Calculated properties

Formula  Space group  Theory  Result
triclinic F6 In1 Y1  P-1  r2SCAN meta-GGA  crystallographic density Dx 5.24 g cm⁻³; formation energy ΔEcp relative to the most competing phases 45 meV per atom; cohesive energy Ec 5.07 eV/atom
La3MnSb2O3  P4/nmm  r2SCAN meta-GGA  crystallographic density Dx 6.27 g cm⁻³; formation energy ΔEcp relative to the most competing phases 17 meV per atom; cohesive energy Ec 5.72 eV/atom; DOS(EF) 0.17 per eV per atom
tetragonal F1 Li4 Mn1 O4  I-4  r2SCAN+rVV10  crystallographic density Dx 2.72 g cm⁻³; formation energy ΔEcp relative to the most competing phases 39 meV per atom; cohesive energy Ec 4.52 eV/atom
rhombohedral Mo1 N2 Zn1  R3m  r2SCAN meta-GGA  crystallographic density Dx 7.48 g cm⁻³; formation energy ΔEcp relative to the most competing phases 10 meV per atom; cohesive energy Ec 4.60 eV/atom